- Hg2Zn3Se3Te2 in Cm, (010) surface, 6.3 Å film: DFT (PBEsol) ionization energy 5.3 eV
- rhombohedral Mg2STe (11-20) surface in #160, film thickness 10.6 Å: r²SCAN+D4+SOC electron affinity 3.0 eV
- C15 TiCo2, Pt substitutional on Co, 1 of 16 replaced: r²SCAN+rVV10 substitution energy -0.7 eV
- rhombohedral Hf2PtNiSi2 in #160: r²SCAN+rVV10 volume 17 Å³/atom
- tetragonal Ga2AlBN4 in #111, neutral Ga vacancy, 32-atom supercell: r2SCAN meta-GGA net spin moment of the cell 3 μB, largest spin moment on one atom 0.451 μB
- tetragonal TiGa2 (001) surface in #141, film thickness 6.0 Å: HSEsol (remark: doubtful: it includes the strain energy of another functional's geometry) surface energy 1.6 J/m2
- tetragonal PtPd8 in #139, neutral Pd vacancy (next to 10 Pd and 2 Pt), 27-atom supercell: DFT (PBEsol) density of states within about 0.4 eV of the Fermi level 1.659 states/eV per atom
- Nb2SnTe6 in C2/m: rVV10 volume 30 Å³/atom
- In5N2As3 in Cm: HISS density of states within about 0.4 eV of the Fermi level 0.018 states/eV per atom
- monoclinic Al5P2As3 (100) surface in #5, film thickness 17.7 Å: BEEF-vdW electron affinity 4.6 eV
- tetragonal La6AgGa (100) surface in #139, film thickness 5.3 Å: HSE06 hybrid DFT theoretical band gap 0.0 eV
- monoclinic La3Pt4Ge2 (010) surface in #12, film thickness 4.3 Å: DFT (PBEsol) surface energy 1.2 J/m2
- W2Mo8Cr in C2/m: HSE06 hybrid DFT (remark: doubtful: it includes the strain energy of another functional's geometry) energy of formation 0.1 eV/atom
- tetragonal Fe3RhCo2 in #123: DFT (PBEsol) volume 12 Å³/atom
- tetragonal MgLa2YCo in #123, neutral Co-on-La antisite defect, 30-atom supercell: r2SCAN meta-GGA mean outward shift of the defect site's first shell of neighbours -0.198 Å, largest shift of a host atom 0.455 Å
- orthorhombic Ca2Al3 in #43: PET-MAD-S 1.6 (machine-learned potential) shear modulus (Hill average) 29.94 GPa, Young's modulus (Hill average) 73.03 GPa, Poisson's ratio (Hill average) 0.220, longitudinal speed of sound in a polycrystal 6.186 km/s, transverse speed of sound in a polycrystal 3.708 km/s, elastic Debye temperature 420.1 K